First-principles data

| Formula | Symmetry | experiment | Theory | Result |
|---|---|---|---|---|
| Ba2MgAs2 | Ibam | - | HSE06 hybrid DFT | calculated least direct gap 1.24 eV |
| TiAl3-type NbGa3 | - | - | r2SCAN meta-GGA | product of λ and the phonons' mean square energy in r2SCAN, with any correction for spin-orbit coupling 58 meV²; logarithmic mean energy of the phonons that couple in r2SCAN, with any correction for spin-orbit coupling 19.2 meV |
| ordered MgTe0.75Se0.25 | Pmm2 | - | HSE06 hybrid DFT | calculated band gap 2.9 eV |
| NbAu (001) | Cmme | - | r2SCAN meta-GGA | work function 4.3 eV |
| AgCuHgSnS4 | I-4 | - | r2SCAN meta-GGA | formation energy -0.3 eV per atom |
| BiRhSe | P213 | density 10.47 g/cm³ (pyrite type, 298 K, ordered, X-ray density) | r2SCAN meta-GGA | density 10.19 g/cm³; energy above competing phases -103 meV/atom; cohesive energy 3.89 eV/atom |
| InAl2N3 | Cmc21 | - | r2SCANh | static dielectric constant 9 |
| Sr5Ta2O10 | P21 | - | r2SCANh, of the electrons alone, at long wavelengths | birefringence 0.048; refractive index 1.857 |
| TaRuP | Pnma | - | r2SCAN meta-GGA | volume 14 Å³ per atom |
| HfS2Br2 | C2/m | - | r2SCAN+D4 | density 5.05 g/cm³; energy above competing phases 21 meV/atom |
| rock-salt HfN | Fm-3m | - | r2SCAN meta-GGA | logarithmic mean energy of the phonons that couple in r2SCAN 22.3 meV; London penetration depth without defects in r2SCAN 30 nm; coherence length without defects in r2SCAN 57 nm; spread of the superconducting gap over the Fermi surface in r2SCAN 51 %; product of λ and the phonons' mean square energy in r2SCAN 1197 meV² |
| YNi2Ga5 | Immm | - | r2SCAN, quasi-harmonic to first order | mean linear thermal expansion at 300 K by r2SCAN 14.48 10⁻⁶/K; mean linear thermal expansion from 300 to 1000 K by r2SCAN 15.1 10⁻⁶/K; mean Grüneisen parameter at 300 K by r2SCAN 1.84; thermal pressure coefficient at 300 K by r2SCAN 4.55 MPa/K |